AlTi₃N₅ (C2/m); DFT-r2SCAN; theoretical band gap 0.00 eV
CuAuSe (Cmcm); r²SCAN+rVV10; ρ 9.55 g/cm³; E_hull (compound itself excluded from the hull) 92 meV/atom; atomisation energy per atom 3.58 eV atom⁻¹; DOS at the Fermi level 0.04 per eV per atom
La4Fe3Ru (R-3m); DFT-r2SCAN; maximum local magnetic moment 2.45 Bohr magnetons; μ0M 0.00 T; absolute spin polarisation at the Fermi level 0.00 %; energy gain of the FM state over the most stable alternative spin configuration -29 meV per magnetic atom
SiP₂O₇ (P2₁); DFT-r2SCAN; shear modulus G 69 GPa; modulus of elasticity in tension 171 GPa
V₃As₂Se₃ (P1); HSE06+D3; enthalpy of formation -0.86 eV atom⁻¹
MnFe₆In₄AlO₁₈ (Pnnm); r²SCAN+U+rVV10; bulk modulus K 193 GPa
CoRu₃Ga₄ (P4/mmm); DFT-r2SCAN; cell volume per atom 13.1 Å³ per atom
PdTiO₂ (Cmcm); r²SCAN+U; theoretical band gap 0.00 eV
Sr₂YMnO₅ (P4̄2m); r²SCAN+U; theoretical band gap 2.51 eV
Co₃Si (Cmcm), (010) face; DFT-r2SCAN; γ_surf 2.21 J m⁻²
ThTe₂ (Pnma); DFT-PBEsol; shear modulus G 24 GPa; modulus of elasticity in tension 65 GPa
ZnMn₄O₅ (I4̄); r²SCAN+U; stabilisation energy of spiral magnetic order with respect to the lowest-energy collinear order 7.2 meV per magnetic atom; spin-spiral rotation angle per unit length 205 ° per nm; real-space periodicity of the spiral magnetic order 18 angstrom; angular deviation δθ from collinearity for the nearest twisted spin pair in the magnetic spiral 73 °